Relaxed structures from a DFT study of an ordered alloy with Cu on 1 of 16 W sites in W (Im-3m); neutral W15Cu cell of symmetry Pm-3m, in tension along [100]

They can include metastable forms, forms that only their symmetry keeps from distorting, and reference structures, such as a clean host or a free molecule. Many lattices were held, and may come from another functional.

The crystal with its guest (W15Cu), relaxed in r2SCAN with the lattice free:
{"group": "Pm-3m", "cell": {"a": 6.31}, "sites": [["Cu", "1a", 0, 0, 0], ["W", "1b", 0.5, 0.5, 0.5], ["W", "3c", 0, 0.5, 0.5], ["W", "3d", 0, 0, 0.5], ["W", "8g", 0.2499, 0.2499, 0.2499]]}

The crystal with its guest (W15Cu), relaxed in r2SCAN with its tensile strain held at 1% and its other strains free:
{"group": "P4/mmm", "cell": {"a": 6.292, "c": 6.373}, "sites": [["Cu", "1a", 0, 0, 0], ["W", "1b", 0, 0, 0.5], ["W", "1c", 0.5, 0.5, 0], ["W", "1d", 0.5, 0.5, 0.5], ["W", "2e", 0, 0.5, 0.5], ["W", "2f", 0, 0.5, 0], ["W", "8r", 0.2499, 0.2499, 0.2502]]}

The crystal with its guest (W15Cu), relaxed in r2SCAN with its tensile strain held at 2.5% and its other strains free:
{"group": "P4/mmm", "cell": {"a": 6.264, "c": 6.467}, "sites": [["Cu", "1a", 0, 0, 0], ["W", "1b", 0, 0, 0.5], ["W", "1c", 0.5, 0.5, 0], ["W", "1d", 0.5, 0.5, 0.5], ["W", "2e", 0, 0.5, 0.5], ["W", "2f", 0, 0.5, 0], ["W", "8r", 0.2498, 0.2498, 0.2505]]}

The crystal with its guest (W15Cu), relaxed in r2SCAN with its tensile strain held at 5% and its other strains free:
{"group": "P4/mmm", "cell": {"a": 6.219, "c": 6.625}, "sites": [["Cu", "1a", 0, 0, 0], ["W", "1b", 0, 0, 0.5], ["W", "1c", 0.5, 0.5, 0], ["W", "1d", 0.5, 0.5, 0.5], ["W", "2e", 0, 0.5, 0.5], ["W", "2f", 0, 0.5, 0], ["W", "8r", 0.2495, 0.2495, 0.2512]]}

The crystal with its guest (W15Cu), relaxed in r2SCAN with its tensile strain held at 7.5% and its other strains free:
{"group": "P4/mmm", "cell": {"a": 6.173, "c": 6.783}, "sites": [["Cu", "1a", 0, 0, 0], ["W", "1b", 0, 0, 0.5], ["W", "1c", 0.5, 0.5, 0], ["W", "1d", 0.5, 0.5, 0.5], ["W", "2e", 0, 0.5, 0.5], ["W", "2f", 0, 0.5, 0], ["W", "8r", 0.2493, 0.2493, 0.2519]]}

The crystal with its guest (W15Cu), relaxed in r2SCAN with its tensile strain held at 10% and its other strains free:
{"group": "P4/mmm", "cell": {"a": 6.12, "c": 6.941}, "sites": [["Cu", "1a", 0, 0, 0], ["W", "1b", 0, 0, 0.5], ["W", "1c", 0.5, 0.5, 0], ["W", "1d", 0.5, 0.5, 0.5], ["W", "2e", 0, 0.5, 0.5], ["W", "2f", 0, 0.5, 0], ["W", "8r", 0.2488, 0.2488, 0.2524]]}

The crystal with its guest (W15Cu), relaxed in r2SCAN with its tensile strain held at 12.5% and its other strains free:
{"group": "P4/mmm", "cell": {"a": 6.062, "c": 7.098}, "sites": [["Cu", "1a", 0, 0, 0], ["W", "1b", 0, 0, 0.5], ["W", "1c", 0.5, 0.5, 0], ["W", "1d", 0.5, 0.5, 0.5], ["W", "2e", 0, 0.5, 0.5], ["W", "2f", 0, 0.5, 0], ["W", "8r", 0.2483, 0.2483, 0.2526]]}

The crystal with its guest (W15Cu), relaxed in r2SCAN with its tensile strain held at 15% and its other strains free:
{"group": "P4/mmm", "cell": {"a": 6.002, "c": 7.256}, "sites": [["Cu", "1a", 0, 0, 0], ["W", "1b", 0, 0, 0.5], ["W", "1c", 0.5, 0.5, 0], ["W", "1d", 0.5, 0.5, 0.5], ["W", "2e", 0, 0.5, 0.5], ["W", "2f", 0, 0.5, 0], ["W", "8r", 0.2482, 0.2482, 0.2509]]}

The crystal with its guest (W15Cu), relaxed in r2SCAN with its tensile strain held at 17.5% and its other strains free:
{"group": "P4/mmm", "cell": {"a": 5.936, "c": 7.414}, "sites": [["Cu", "1a", 0, 0, 0], ["W", "1b", 0, 0, 0.5], ["W", "1c", 0.5, 0.5, 0], ["W", "1d", 0.5, 0.5, 0.5], ["W", "2e", 0, 0.5, 0.5], ["W", "2f", 0, 0.5, 0], ["W", "8r", 0.248, 0.248, 0.2484]]}

The crystal with its guest (W15Cu), relaxed in r2SCAN with its tensile strain held at 16.25% and its other strains free:
{"group": "P4/mmm", "cell": {"a": 5.969, "c": 7.335}, "sites": [["Cu", "1a", 0, 0, 0], ["W", "1b", 0, 0, 0.5], ["W", "1c", 0.5, 0.5, 0], ["W", "1d", 0.5, 0.5, 0.5], ["W", "2e", 0, 0.5, 0.5], ["W", "2f", 0, 0.5, 0], ["W", "8r", 0.2481, 0.2481, 0.2497]]}

The crystal with its guest (W15Cu), relaxed in r2SCAN with its tensile strain held at 13.81% and its other strains free:
{"group": "P4/mmm", "cell": {"a": 6.03, "c": 7.181}, "sites": [["Cu", "1a", 0, 0, 0], ["W", "1b", 0, 0, 0.5], ["W", "1c", 0.5, 0.5, 0], ["W", "1d", 0.5, 0.5, 0.5], ["W", "2e", 0, 0.5, 0.5], ["W", "2f", 0, 0.5, 0], ["W", "8r", 0.2482, 0.2482, 0.2517]]}

The crystal with its guest (W15Cu), relaxed in PBEsol with the lattice free:
{"group": "Pm-3m", "cell": {"a": 6.283}, "sites": [["Cu", "1a", 0, 0, 0], ["W", "1b", 0.5, 0.5, 0.5], ["W", "3c", 0, 0.5, 0.5], ["W", "3d", 0, 0, 0.5], ["W", "8g", 0.25, 0.25, 0.25]]}

The crystal with its guest (W15Cu), relaxed in PBEsol with its tensile strain held at 1% and its other strains free:
{"group": "P4/mmm", "cell": {"a": 6.264, "c": 6.346}, "sites": [["Cu", "1a", 0, 0, 0], ["W", "1b", 0, 0, 0.5], ["W", "1c", 0.5, 0.5, 0], ["W", "1d", 0.5, 0.5, 0.5], ["W", "2e", 0, 0.5, 0.5], ["W", "2f", 0, 0.5, 0], ["W", "8r", 0.25, 0.25, 0.2502]]}

The crystal with its guest (W15Cu), relaxed in PBEsol with its tensile strain held at 2.5% and its other strains free:
{"group": "P4/mmm", "cell": {"a": 6.236, "c": 6.44}, "sites": [["Cu", "1a", 0, 0, 0], ["W", "1b", 0, 0, 0.5], ["W", "1c", 0.5, 0.5, 0], ["W", "1d", 0.5, 0.5, 0.5], ["W", "2e", 0, 0.5, 0.5], ["W", "2f", 0, 0.5, 0], ["W", "8r", 0.2499, 0.2499, 0.2506]]}

The crystal with its guest (W15Cu), relaxed in PBEsol with its tensile strain held at 5% and its other strains free:
{"group": "P4/mmm", "cell": {"a": 6.19, "c": 6.597}, "sites": [["Cu", "1a", 0, 0, 0], ["W", "1b", 0, 0, 0.5], ["W", "1c", 0.5, 0.5, 0], ["W", "1d", 0.5, 0.5, 0.5], ["W", "2e", 0, 0.5, 0.5], ["W", "2f", 0, 0.5, 0], ["W", "8r", 0.2496, 0.2496, 0.2511]]}

The crystal with its guest (W15Cu), relaxed in PBEsol with its tensile strain held at 7.5% and its other strains free:
{"group": "P4/mmm", "cell": {"a": 6.142, "c": 6.754}, "sites": [["Cu", "1a", 0, 0, 0], ["W", "1b", 0, 0, 0.5], ["W", "1c", 0.5, 0.5, 0], ["W", "1d", 0.5, 0.5, 0.5], ["W", "2e", 0, 0.5, 0.5], ["W", "2f", 0, 0.5, 0], ["W", "8r", 0.2493, 0.2493, 0.2516]]}

The crystal with its guest (W15Cu), relaxed in PBEsol with its tensile strain held at 10% and its other strains free:
{"group": "P4/mmm", "cell": {"a": 6.088, "c": 6.911}, "sites": [["Cu", "1a", 0, 0, 0], ["W", "1b", 0, 0, 0.5], ["W", "1c", 0.5, 0.5, 0], ["W", "1d", 0.5, 0.5, 0.5], ["W", "2e", 0, 0.5, 0.5], ["W", "2f", 0, 0.5, 0], ["W", "8r", 0.2488, 0.2488, 0.252]]}

The crystal with its guest (W15Cu), relaxed in PBEsol with its tensile strain held at 15% and its other strains free:
{"group": "P4/mmm", "cell": {"a": 5.964, "c": 7.226}, "sites": [["Cu", "1a", 0, 0, 0], ["W", "1b", 0, 0, 0.5], ["W", "1c", 0.5, 0.5, 0], ["W", "1d", 0.5, 0.5, 0.5], ["W", "2e", 0, 0.5, 0.5], ["W", "2f", 0, 0.5, 0], ["W", "8r", 0.2483, 0.2483, 0.2498]]}

The crystal with its guest (W15Cu), relaxed in PBEsol with its tensile strain held at 12.5% and its other strains free:
{"group": "P4/mmm", "cell": {"a": 6.027, "c": 7.069}, "sites": [["Cu", "1a", 0, 0, 0], ["W", "1b", 0, 0, 0.5], ["W", "1c", 0.5, 0.5, 0], ["W", "1d", 0.5, 0.5, 0.5], ["W", "2e", 0, 0.5, 0.5], ["W", "2f", 0, 0.5, 0], ["W", "8r", 0.2484, 0.2484, 0.2513]]}

The crystal with its guest (W15Cu), relaxed in RPBE with the lattice free:
{"group": "Pm-3m", "cell": {"a": 6.37}, "sites": [["Cu", "1a", 0, 0, 0], ["W", "1b", 0.5, 0.5, 0.5], ["W", "3c", 0, 0.5, 0.5], ["W", "3d", 0, 0, 0.5], ["W", "8g", 0.2502, 0.2502, 0.2502]]}

The crystal with its guest (W15Cu), relaxed in RPBE with its tensile strain held at 1% and its other strains free:
{"group": "P4/mmm", "cell": {"a": 6.352, "c": 6.434}, "sites": [["Cu", "1a", 0, 0, 0], ["W", "1b", 0, 0, 0.5], ["W", "1c", 0.5, 0.5, 0], ["W", "1d", 0.5, 0.5, 0.5], ["W", "2e", 0, 0.5, 0.5], ["W", "2f", 0, 0.5, 0], ["W", "8r", 0.2501, 0.2501, 0.2504]]}

The crystal with its guest (W15Cu), relaxed in RPBE with its tensile strain held at 2.5% and its other strains free:
{"group": "P4/mmm", "cell": {"a": 6.323, "c": 6.53}, "sites": [["Cu", "1a", 0, 0, 0], ["W", "1b", 0, 0, 0.5], ["W", "1c", 0.5, 0.5, 0], ["W", "1d", 0.5, 0.5, 0.5], ["W", "2e", 0, 0.5, 0.5], ["W", "2f", 0, 0.5, 0], ["W", "8r", 0.25, 0.25, 0.2508]]}

The crystal with its guest (W15Cu), relaxed in RPBE with its tensile strain held at 5% and its other strains free:
{"group": "P4/mmm", "cell": {"a": 6.277, "c": 6.689}, "sites": [["Cu", "1a", 0, 0, 0], ["W", "1b", 0, 0, 0.5], ["W", "1c", 0.5, 0.5, 0], ["W", "1d", 0.5, 0.5, 0.5], ["W", "2e", 0, 0.5, 0.5], ["W", "2f", 0, 0.5, 0], ["W", "8r", 0.2498, 0.2498, 0.2515]]}

The crystal with its guest (W15Cu), relaxed in RPBE with its tensile strain held at 7.5% and its other strains free:
{"group": "P4/mmm", "cell": {"a": 6.228, "c": 6.848}, "sites": [["Cu", "1a", 0, 0, 0], ["W", "1b", 0, 0, 0.5], ["W", "1c", 0.5, 0.5, 0], ["W", "1d", 0.5, 0.5, 0.5], ["W", "2e", 0, 0.5, 0.5], ["W", "2f", 0, 0.5, 0], ["W", "8r", 0.2495, 0.2495, 0.2521]]}

The crystal with its guest (W15Cu), relaxed in RPBE with its tensile strain held at 10% and its other strains free:
{"group": "P4/mmm", "cell": {"a": 6.175, "c": 7.007}, "sites": [["Cu", "1a", 0, 0, 0], ["W", "1b", 0, 0, 0.5], ["W", "1c", 0.5, 0.5, 0], ["W", "1d", 0.5, 0.5, 0.5], ["W", "2e", 0, 0.5, 0.5], ["W", "2f", 0, 0.5, 0], ["W", "8r", 0.249, 0.249, 0.2527]]}

The crystal with its guest (W15Cu), relaxed in RPBE with its tensile strain held at 15% and its other strains free:
{"group": "P4/mmm", "cell": {"a": 6.054, "c": 7.326}, "sites": [["Cu", "1a", 0, 0, 0], ["W", "1b", 0, 0, 0.5], ["W", "1c", 0.5, 0.5, 0], ["W", "1d", 0.5, 0.5, 0.5], ["W", "2e", 0, 0.5, 0.5], ["W", "2f", 0, 0.5, 0], ["W", "8r", 0.2484, 0.2484, 0.2513]]}

The crystal with its guest (W15Cu), relaxed in RPBE with its tensile strain held at 17.5% and its other strains free:
{"group": "P4/mmm", "cell": {"a": 5.982, "c": 7.485}, "sites": [["Cu", "1a", 0, 0, 0], ["W", "1b", 0, 0, 0.5], ["W", "1c", 0.5, 0.5, 0], ["W", "1d", 0.5, 0.5, 0.5], ["W", "2e", 0, 0.5, 0.5], ["W", "2f", 0, 0.5, 0], ["W", "8r", 0.2483, 0.2483, 0.2482]]}

The crystal with its guest (W15Cu), relaxed in RPBE with its tensile strain held at 12.5% and its other strains free:
{"group": "P4/mmm", "cell": {"a": 6.115, "c": 7.167}, "sites": [["Cu", "1a", 0, 0, 0], ["W", "1b", 0, 0, 0.5], ["W", "1c", 0.5, 0.5, 0], ["W", "1d", 0.5, 0.5, 0.5], ["W", "2e", 0, 0.5, 0.5], ["W", "2f", 0, 0.5, 0], ["W", "8r", 0.2486, 0.2486, 0.2524]]}
